Calculated properties

According to rVV10, a freestanding sheet of orthorhombic CrGaSe3 (Cmc2_1) (N = 2 layers) has an electron affinity of 4.97 eV.
At the r2SCAN+SOC level, Na_{Ca} in tetragonal Ca2Pd3AuAl4 (P-4m2) (on 1 of 8 sublattice sites) (remark: doubtful: it includes the strain energy of another functional's geometry) shows a substitution energy of 1.39 eV.
According to HSE06, V_{Ga}⁰ (site 1 of 3) in tetragonal Sc2RhGa8 (P4/mmm) (33-atom supercell) has a density of states within about 0.4 eV of the Fermi level of 0.262 states/eV per atom.
At the HISS+SOC level, the (100) surface of CaPt2Ga2 (P4/nmm) (8.2 Å film) shows a calculated band gap of 0.00 eV.
At the r2SCAN+D3(BJ) level, triclinic HfTiS4 (P-1) shows a volume of 20.7 Å³/atom.
According to r2SCAN, P_{i}⁰ in orthorhombic In3AlP2Sb2 (Cmm2) (32-atom supercell) has a net spin moment of the cell of 1 μB and a largest spin moment on one atom of 0.180 μB.
According to r2SCAN, trigonal LaCuCdAs2 (P3m1) has a lattice constant a of 4.292 Å and a lattice constant c of 7.292 Å.
At the PBEsol level, Mg_{Cu}⁰ in cubic MgCu6O8 (Fm-3m) (30-atom supercell) shows a density of states within about 0.4 eV of the Fermi level of 0.410 states/eV per atom.
According to HSE03, tetragonal Mg8In (I4/mmm) has a density of states within about 0.4 eV of the Fermi level of 0.358 states/eV per atom.
According to r2SCAN+rVV10, B_{C} in tetragonal MgLa2CoC (P4/mmm) (on 1 of 6 sublattice sites) has a density of states within about 0.4 eV of the Fermi level of 0.626 states/eV per atom.
At the r2SCAN+D3(BJ) level, a freestanding sheet of rhombohedral WSTe (R3m) (N = 4 layers) (remark: doubtful) shows a mean electron mass of 0.65 m_e.
At the r2SCAN level, V_{C}⁰ (4-fold site) in rhombohedral WSiC2 (R3m) (vs. pure elements, 28 atoms/cell) shows a defect formation energy of 0.23 eV.
At the LDA level, Se_{O} in tetragonal Y2BiO2 (I4/mmm) (on 1 of 10 sublattice sites) (remark: doubtful: it includes the strain energy of another functional's geometry) shows a substitution energy of 6.67 eV.
According to HSE12s, a (10-10) film of Ca2Pd4InSn (about 8 Å thick) has a work function of 3.38 eV.
According to HSE06, a (010)-oriented surface of orthorhombic Y4ZnGa3 (Imm2) (6.4 Å thick layer) has a work function of 3.34 eV.
At the HSE06 level, tetragonal ZnAlInSiN4 (I-4) shows an energy of mixing from ZnAl2SiN4 and ZnIn2SiN4 in the I-42m structure of -5.061 meV/atom.
At the r2SCAN level, Ba substituting for K in KYRuH6 (F-43m) (1 in 8) shows a substitution energy of -0.03 eV.
According to PBEsol, Hf_{Ta} in tetragonal TaRh (P4/nmm) (on 1 of 16 sublattice sites) has a substitution energy of -0.21 eV.
According to HSE12, Au substituting for Ir in MgIrZn (Imma) (25% Au) has a density of states within about 0.4 eV of the Fermi level of 0.278 states/eV per atom.
According to SevenNet-l3i5 (machine-learned potential), tetragonal Y4Mn3Re3Ni2Si8 (I-42m) has a bulk modulus of 137 GPa.
At the PBEsol level, a slab cut parallel to the (110) plane of TiVCoAl (thickness of about 8 Å, with substitution of the outermost Al by Zn) shows a work function of 4.34 eV.
At the PBEsol level, orthorhombic Mn2Ni (Pnma) (remark: doubtful) shows a density of states within about 0.4 eV of the Fermi level of 1.003 states/eV per atom, a spin polarisation near the Fermi level of 0.10 % and a largest spin moment on one atom of 2.282 μB.
According to MS-PBEl, a neutral Sb-on-P antisite in Ti4C2SbP (P-6m2) (32-atom cell) has a density of states within about 0.4 eV of the Fermi level of 0.490 states/eV per atom.
At the PBEsol level, the (11-20) surface of RbNiInCl6 (P312) (9.5 Å film) shows a surface energy of 0.22 J/m2.